Calculated properties

crystal	case	method	remark	result
amorphous indium gallium zinc oxide with an atomic ratio of In:Ga:Zn = 2:3:1	O atom (of a hydroxyl; neighbours Ga at 1.83 Å (which has 4 O), In at 2.15 Å (6 O); H at 1.043 Å; 1.04 Å from the defect) at interstitial H (charge -1; as a hydroxyl; nearest metals Ga at 2.4 Å, Ga at 2.5 Å, In at 2.6 Å, Ga at 2.8 Å and In at 3.2 Å)	HSE06 on r2SCAN geometries	such values missed their lab check; a learned potential made the glass; the structure isn't a minimum in HSE06; metals trap two of the electrons, and in HSE06 such forms are almost never as stable as charge +1	quadrupole coupling C_Q of ¹⁷O 6.65 MHz; field-gradient asymmetry η 0.25
In-Ga-O in the amorphous phase (In:Ga at. ratio 1:2)	O atom (bonded to 2 In and 1 Ga at 1.84 to 2.27 Å), melt-quench model no. 7, without defects	LAK on r2SCAN geometries	such values missed their lab check; a learned potential made the glass	quadrupole coupling C_Q of ¹⁷O 4.57 MHz
amorphous indium gallium zinc oxide with an atomic ratio of In:Ga:Zn = 2:1:3	O atom (bonded to 1 In and 2 Ga; 3.71 Å from the defect) at an O vacancy holding one H (charge +1; as H on metal; the missing O was bonded to 2 In and 1 Ga; nearest metals In at 2.1 Å, In at 2.3 Å, Ga at 2.7 Å, Zn at 3.0 Å and Ga at 3.2 Å)	r2SCAN	such values missed their lab check; a learned potential made the glass; includes a lasting rearrangement of the glass	quadrupole coupling C_Q of ¹⁷O 4.87 MHz; field-gradient asymmetry η 0.22
amorphous indium gallium zinc oxide with an atomic ratio of In:Ga:Zn = 3:1:2	O atom (bonded to 3 In and 1 Zn; 2.79 Å from the defect) at an O vacancy holding two H (charge 0; as two H on metals; the missing O was bonded to 4 In; nearest metals In at 2.1 Å, In at 2.2 Å, In at 2.5 Å, In at 2.5 Å and Ga at 3.6 Å)	HSE06 on r2SCAN geometries	such values missed their lab check; a learned potential made the glass	quadrupole coupling C_Q of ¹⁷O 3.70 MHz
amorphous indium gallium zinc oxide with an atomic ratio of In:Ga:Zn = 2:1:1	O atom (bonded to 1 In and 2 Ga; 3.87 Å from the defect) at an O vacancy with one H 2.3 Å away (charge -1; as H on metal; the missing O was bonded to 1 In, 1 Ga and 1 Zn; the metals nearest to the vacant site are Ga at 1.6 Å, In at 1.8 Å, Zn at 2.6 Å, Zn at 2.9 Å and Ga at 3.4 Å)	LAK on r2SCAN geometries	such values missed their lab check; a learned potential made the glass; metals trap two of the electrons, and in HSE06 such forms are almost never as stable as charge +1	quadrupole coupling C_Q of ¹⁷O 4.61 MHz
In-Zn-O in the amorphous phase (In:Zn at. ratio 1:5)	O atom (bonded to 4 Zn; 3.09 Å from the defect) at an O vacancy holding one H (charge +1; as H on metal; the missing O was bonded to 1 In and 3 Zn; nearest metals Zn at 2.0 Å, Zn at 2.2 Å, In at 2.6 Å, Zn at 2.7 Å and Zn at 3.2 Å)	r2SCAN	such values missed their lab check; a learned potential made the glass; the sign means little, as η is near 1	quadrupole coupling C_Q of ¹⁷O 2.46 MHz; field-gradient asymmetry η 0.92
In-Ga-O in the amorphous phase (In:Ga at. ratio 2:1)	O atom (bonded to 1 In and 2 Ga at 1.82 to 2.20 Å), melt-quench model no. 7, without defects	LAK on r2SCAN geometries	such values missed their lab check; a learned potential made the glass	quadrupole coupling C_Q of ¹⁷O 4.49 MHz
amorphous indium gallium zinc oxide with an atomic ratio of In:Ga:Zn = 2:1:2	O atom (bonded to 3 In and 1 Ga at 1.85 to 2.44 Å), melt-quench model no. 7, without defects	r2SCAN with semicore states	such values missed their lab check; a learned potential made the glass	quadrupole coupling C_Q of ¹⁷O 3.74 MHz
In-Ga-O in the amorphous phase (In:Ga at. ratio 1:1)	O atom (bonded to 2 In and 1 Ga at 1.86 to 2.20 Å), melt-quench model no. 7, without defects	r2SCAN with semicore states	such values missed their lab check; a learned potential made the glass	quadrupole coupling C_Q of ¹⁷O 5.39 MHz
In-Zn-O in the amorphous phase (In:Zn at. ratio 1:2)	O atom (bonded to 2 In and 2 Zn; 3.52 Å from the defect) at an O vacancy (charge +2; the missing O was bonded to 4 Zn; nearest metals Zn at 2.0 Å, Zn at 2.4 Å, Zn at 2.8 Å, Zn at 2.8 Å and Zn at 3.1 Å)	LAK on r2SCAN geometries	such values missed their lab check; a learned potential made the glass; includes a lasting rearrangement of the glass	quadrupole coupling C_Q of ¹⁷O 1.82 MHz
amorphous indium gallium zinc oxide with an atomic ratio of In:Ga:Zn = 1:3:2	O atom (bonded to 2 Ga and 1 Zn; 3.35 Å from the defect) at an O vacancy (charge +2; the missing O was bonded to 2 In and 1 Ga; nearest metals In at 2.2 Å, Ga at 2.8 Å, In at 3.0 Å, Zn at 3.2 Å and Ga at 3.3 Å)	r2SCAN	such values missed their lab check; a learned potential made the glass	quadrupole coupling C_Q of ¹⁷O 5.17 MHz; field-gradient asymmetry η 0.33
Ga-Zn-O in the amorphous phase (Ga:Zn at. ratio 2:1)	O atom (bonded to 2 Ga and 1 Zn; 2.93 Å from the defect) at an O vacancy (charge +2; the missing O was bonded to 3 Ga; nearest metals Ga at 2.5 Å, Ga at 3.3 Å, Zn at 3.3 Å, Zn at 3.4 Å and Ga at 3.5 Å)	HSE06 on r2SCAN geometries	such values missed their lab check; a learned potential made the glass; includes a lasting rearrangement of the glass	quadrupole coupling C_Q of ¹⁷O 4.89 MHz
amorphous Ga-Zn oxide (Ga:Zn = 1:2)	O atom (bonded to 1 Ga and 2 Zn; 3.29 Å from the defect) at an O vacancy holding one H (charge -1; as H on metal; the missing O was bonded to 4 Zn; nearest metals Zn at 1.7 Å, Zn at 2.0 Å, Zn at 2.3 Å, Zn at 2.7 Å and Zn at 3.3 Å)	r2SCAN	such values missed their lab check; a learned potential made the glass; it may ionize in a larger cell; metals trap two of the electrons, and in HSE06 such forms are almost never as stable as charge +1; includes a lasting rearrangement of the glass	quadrupole coupling C_Q of ¹⁷O 5.03 MHz; field-gradient asymmetry η 0.77
amorphous In-Zn oxide (In:Zn = 2:1)	O atom (bonded to 3 In; 3.03 Å from the defect) at an O vacancy holding one H (charge +1; as H on metal; the missing O was bonded to 3 In and 1 Zn; nearest metals In at 2.1 Å, Zn at 2.4 Å, In at 2.6 Å, In at 2.7 Å and In at 3.0 Å)	LAK on r2SCAN geometries	such values missed their lab check; a learned potential made the glass; includes a lasting rearrangement of the glass	quadrupole coupling C_Q of ¹⁷O 5.11 MHz
amorphous indium gallium zinc oxide with an atomic ratio of In:Ga:Zn = 1:1:2	O atom (neighbours Zn at 1.88 Å (which has 3 O), Zn at 1.99 Å (4 O), In at 2.25 Å (6 O), In at 2.53 Å (5 O); 2.4 Å from the defect) at an O vacancy (charge +2; the missing O was bonded to 1 Ga and 3 Zn; nearest metals Zn at 2.1 Å, Zn at 2.3 Å, Ga at 2.9 Å, Zn at 2.9 Å and Zn at 3.4 Å)	r2SCAN	such values missed their lab check; a learned potential made the glass	quadrupole coupling C_Q of ¹⁷O 2.78 MHz; field-gradient asymmetry η 0.53
amorphous indium gallium zinc oxide with an atomic ratio of In:Ga:Zn = 1:2:1	O atom (bonded to 2 Ga and 1 Zn; 2.99 Å from the defect) at interstitial H (charge -1; as H on metal; nearest metals Ga at 1.6 Å, Ga at 2.7 Å, Ga at 2.9 Å, Zn at 3.2 Å and Zn at 3.4 Å)	HSE06 on r2SCAN geometries	such values missed their lab check; a learned potential made the glass; usually not the lowest form at this charge	quadrupole coupling C_Q of ¹⁷O 4.37 MHz
amorphous InGaZnO₄ (a-InGaZnO₄)	O atom (bonded to 1 In, 1 Ga and 1 Zn; to 1 In, 2 Ga and 1 Zn without the defect; 2.70 Å from the defect) at interstitial H (charge -1; as H on metal; nearest metals Zn at 1.6 Å, In at 1.9 Å, Zn at 2.5 Å, Ga at 3.5 Å and Ga at 3.5 Å)	LAK on r2SCAN geometries	such values missed their lab check; a learned potential made the glass; usually not the lowest form at this charge; the sign means little, as η is near 1	quadrupole coupling C_Q of ¹⁷O 3.93 MHz
amorphous In-Ga oxide (In:Ga = 3:1)	O atom (bonded to 1 In and 2 Ga; 2.90 Å from the defect) at an O vacancy holding one H (charge +1; as H on metal; the missing O was bonded to 2 In and 2 Ga; nearest metals Ga at 1.9 Å, In at 2.3 Å, Ga at 2.4 Å, In at 2.5 Å and Ga at 3.4 Å)	LAK on r2SCAN geometries	such values missed their lab check; a learned potential made the glass; the structure isn't a minimum in HSE06; includes a lasting rearrangement of the glass	quadrupole coupling C_Q of ¹⁷O 3.46 MHz
Ga-Zn-O in the amorphous phase (Ga:Zn at. ratio 5:1)	O atom (bonded to 1 Ga and 2 Zn; to 2 Ga and 1 Zn without the defect; 3.86 Å from the defect) at an O vacancy holding one H (charge +1; as H on metal; the missing O was bonded to 2 Ga and 1 Zn; nearest metals Ga at 2.0 Å, Ga at 2.0 Å, Zn at 2.6 Å, Ga at 3.1 Å and Ga at 3.3 Å)	LAK on r2SCAN geometries	such values missed their lab check; a learned potential made the glass	quadrupole coupling C_Q of ¹⁷O 4.00 MHz
amorphous In-Ga-Zn oxide (In:Ga:Zn = 4:1:1)	O atom (bonded to 3 In; 3.22 Å from the defect) at an O vacancy (charge 0; the missing O was bonded to 4 In; nearest metals In at 2.0 Å, In at 2.1 Å, In at 2.5 Å, In at 2.7 Å and Ga at 3.4 Å)	HSE06 on r2SCAN geometries	such values missed their lab check; a learned potential made the glass	quadrupole coupling C_Q of ¹⁷O 5.83 MHz
Ga-Zn-O in the amorphous phase (Ga:Zn at. ratio 1:1)	O atom (bonded to 2 Ga and 1 Zn; 2.04 Å from the defect) at an O vacancy (charge +2; the missing O was bonded to 2 Ga and 2 Zn; nearest metals Ga at 1.9 Å, Zn at 2.2 Å, Zn at 2.3 Å, Ga at 3.3 Å and Zn at 3.6 Å)	HSE06 on r2SCAN geometries	such values missed their lab check; a learned potential made the glass; includes a lasting rearrangement of the glass	quadrupole coupling C_Q of ¹⁷O 6.34 MHz
In-Zn-O in the amorphous phase (In:Zn at. ratio 1:1)	O atom (bonded to 3 In and 1 Zn; 3.03 Å from the defect) at an O vacancy holding two H (charge +2; as one H on metal and a hydroxyl; the missing O was bonded to 3 In; nearest metals In at 1.9 Å, In at 2.3 Å, In at 2.7 Å, Zn at 3.3 Å and Zn at 3.4 Å)	LAK on r2SCAN geometries	such values missed their lab check; a learned potential made the glass; includes a lasting rearrangement of the glass	quadrupole coupling C_Q of ¹⁷O 1.46 MHz
amorphous indium gallium zinc oxide with an atomic ratio of In:Ga:Zn = 1:4:1	O atom (bonded to 3 Ga at 1.81 to 1.94 Å), melt-quench model no. 4, without defects	LAK on r2SCAN geometries	such values missed their lab check; a learned potential made the glass	quadrupole coupling C_Q of ¹⁷O 6.24 MHz
amorphous indium gallium zinc oxide with an atomic ratio of In:Ga:Zn = 5:1:6	O atom (neighbours Zn at 1.92 Å (which has 3 O), Zn at 1.94 Å (4 O), Zn at 2.00 Å (4 O), In at 2.10 Å (5 O); 3.43 Å from the defect) at interstitial H (charge -1; as H on metal; nearest metals Zn at 1.6 Å, Zn at 1.9 Å, In at 2.0 Å, Zn at 2.2 Å and In at 3.4 Å)	r2SCAN	such values missed their lab check; a learned potential made the glass; usually not the lowest form at this charge	quadrupole coupling C_Q of ¹⁷O -2.45 MHz; field-gradient asymmetry η 0.73
In-Zn-O in the amorphous phase (In:Zn at. ratio 1:3)	O atom (neighbours Zn at 1.93 Å (which has 4 O), Zn at 2.01 Å (5 O), In at 2.11 Å (6 O), Zn at 2.23 Å (4 O); 3.99 Å from the defect) at interstitial H (charge -1; as H on metal; nearest metals Zn at 1.5 Å, Zn at 1.8 Å, Zn at 2.1 Å, Zn at 2.7 Å and Zn at 3.1 Å)	HSE06 on r2SCAN geometries	such values missed their lab check; a learned potential made the glass; usually not the lowest form at this charge	quadrupole coupling C_Q of ¹⁷O 2.29 MHz; field-gradient asymmetry η 0.42
In-Zn-O in the amorphous phase (In:Zn at. ratio 5:1)	O atom (bonded to 3 In and 1 Zn; 3.69 Å from the defect) at an O vacancy (charge +2; the missing O was bonded to 4 In; nearest metals In at 2.4 Å, In at 2.4 Å, In at 2.5 Å, In at 2.6 Å and Zn at 3.7 Å)	r2SCAN	such values missed their lab check; a learned potential made the glass	quadrupole coupling C_Q of ¹⁷O 3.27 MHz; field-gradient asymmetry η 0.68
amorphous In-Ga-Zn oxide (In:Ga:Zn = 5:1:3)	O atom (bonded to 1 In, 1 Ga and 2 Zn; 3.36 Å from the defect) at an O vacancy holding one H (charge +1; as H on metal; the missing O was bonded to 2 In and 2 Zn; nearest metals Zn at 1.9 Å, Zn at 2.0 Å, In at 2.2 Å, In at 2.4 Å and Ga at 3.3 Å)	r2SCAN	such values missed their lab check; a learned potential made the glass	quadrupole coupling C_Q of ¹⁷O -1.22 MHz; field-gradient asymmetry η 0.49
In-Ga-O in the amorphous phase (In:Ga at. ratio 1:5)	O atom (bonded to 2 Ga; to 3 Ga without the defect; 2.46 Å from the defect) at an O vacancy holding one H (charge -1; as H on metal; the missing O was bonded to 3 Ga; nearest metals Ga at 1.7 Å, Ga at 1.8 Å, Ga at 2.2 Å, In at 3.2 Å and Ga at 3.4 Å)	r2SCAN	such values missed their lab check; a learned potential made the glass; metals trap two of the electrons, and in HSE06 such forms are almost never as stable as charge +1	quadrupole coupling C_Q of ¹⁷O -4.92 MHz; field-gradient asymmetry η 0.63
amorphous In-Ga-Zn oxide (In:Ga:Zn = 3:2:1)	O atom (bonded to 2 Ga and 1 Zn at 1.86 to 1.99 Å), defect-free, quenched sample 8	r2SCAN with semicore states	such values missed their lab check; a learned potential made the glass	quadrupole coupling C_Q of ¹⁷O 5.61 MHz